Simulation summary

Task: estimate the BEEF-vdW result for Ag3Ga2Al6 (R-3m) (remark: doubtful).
Answer: N(E) within ~0.4 eV of E<sub>F</sub> 0.331 states/eV per atom

Task: estimate the r2SCAN-L result for NbIr<sub>7</sub> (Fm-3m).
Answer: N(E) within ~0.4 eV of E<sub>F</sub> 0.763 states/eV per atom

Task: estimate the DFT (LDA) result for ordered Si<sub>4</sub>Sn<sub>0.5</sub>Ge<sub>0.5</sub>C<sub>3</sub> (Pm).
Answer: N(E) within ~0.4 eV of E<sub>F</sub> 0.143 states/eV per atom

Q: What does r2SCAN+rVV10 give for Ti<sub>3</sub>GaC (C2/m)?
A: The N(E) within ~0.4 eV of E<sub>F</sub> is 0.688 states/eV per atom.

Task: estimate the HSE03 result for Zr<sub>6</sub>NbMoC<sub>8</sub> (C2/m).
Answer: N(E) within ~0.4 eV of E<sub>F</sub> 0.202 states/eV per atom

Q: What does DFT-PBEsol give for Ta substituting for Hf in Hf3VC4 (Pm-3m) (1 in 12)?
A: The N(E) within ~0.4 eV of E<sub>F</sub> is 0.347 states/eV per atom.

Task: estimate the MGGAC result for BeCuSeTe (Cc).
Answer: N(E) within ~0.4 eV of E<sub>F</sub> 0.562 states/eV per atom

Task: estimate the DFT-PBEsol result for P substituting for N in HfMoN (P3m1) (1 in 9).
Answer: N(E) within ~0.4 eV of E<sub>F</sub> 0.436 states/eV per atom

Task: estimate the DFT-r2SCAN result for Y substituting for Ba (14-fold site) in Ba4SrInAl5 (P-6m2) (1 in 12).
Answer: N(E) within ~0.4 eV of E<sub>F</sub> 0.599 states/eV per atom

Q: What does DFT-r2SCAN give for L12 CrNi3 (Pm-3m)?
A: The N(E) within ~0.4 eV of E<sub>F</sub> is 1.159 states/eV per atom, the spin polarisation of the electronic states near the Fermi level is 64.81 % and the largest local spin magnetic moment μ<sub>spin</sub> is 2.637 Bohr magnetons.

Task: estimate the AM05 result for the Ti<sub>Hf</sub><sup>0</sup> defect in HfTiGe (P4/nmm) (24-atom simulation cell).
Answer: N(E) within ~0.4 eV of E<sub>F</sub> 0.803 states/eV per atom

Q: What does DFT-PBEsol give for the Va<sub>Zr</sub><sup>0</sup> defect in HfZrNbN<sub>3</sub> (P-6m2) (48-atom simulation cell)?
A: The N(E) within ~0.4 eV of E<sub>F</sub> is 0.292 states/eV per atom.